When near-interfacial V_O in an amorphous HfO₂/InGaZnO₄ bilayer, both layers amorphous (1.5 Å into the amorphous HfO2 from interface 2, total charge +2, reaction: among the atoms of H in the O vacancy + H on a nearby anion, a step that breaks Hf-O, Hf-O, Hf-O and O-H and forms Hf-O, Hf-O and O-H) is calculated with HISS (remark: one path at one site in one model; not checked against measurements), the reaction energy ΔE_r (E_FS − E_IS) is -0.01 eV.